Simulation summary

Formula  Symmetry  Case  Functional  Formation energy [eV]
CdZn7S6Se2  P3m1  neutral Cd-on-Zn antisite (site 6 of 7), 48-atom cell, from the pure elements  SevenNet-0+D3(BJ) (machine-learned potential)  0.52